At the LAK with a full core hole on r²SCAN geometries level, an O atom (of a hydroxyl; neighbours Ga at 1.98 Å (which has 5 O), In at 2.20 Å (6 O), Zn at 2.30 Å (5 O); H at 0.969 Å; 0.97 Å from the defect) at interstitial H (charge +1; as a hydroxyl; nearest metals Zn at 2.5 Å, Ga at 2.5 Å, In at 2.6 Å, Zn at 2.6 Å and In at 2.9 Å) in am-InGaZnO4 (remark: such values missed their lab check; a learned potential made the glass; includes a lasting rearrangement of the glass) shows a defect-induced shift of the same atom's O K-edge onset of 1.64 eV and a defect-induced shift of the same atom's O K-edge absorption centroid of 0.98 eV.